DFT results

Crystal & System & Theory & Remark & Result \\
\hline
an N vacancy near the interface of Si3N4 on the polar faces of Al0.25Ga0.75N & 1.8 Å into the amorphous Si3N4 from interface 2, the N face, (000-1), of Al0.25Ga0.75N against Si3N4, at a site bonded to 3 Si & TASK & one site in one model; the same calculation in HSE06 missed its lab check & +2/+1 trap level above the Al$_{0.25}$Ga$_{0.75}$N valence band edge 1.68 eV; +1/-1 trap level above the Al$_{0.25}$Ga$_{0.75}$N valence band edge 2.28 eV \\
an O vacancy near the interface of Al2O3 on Al0.25Ga0.75N(0001) & 4.8 Å into the amorphous Al2O3 from interface 1, the Ga face, (0001), of Al0.25Ga0.75N against Al2O3, at a site bonded to 3 Al & HISS & one site in one model; the same calculation in HSE06 missed its lab check & +1/0 trap level above the Al$_{0.25}$Ga$_{0.75}$N valence band edge 3.12 eV \\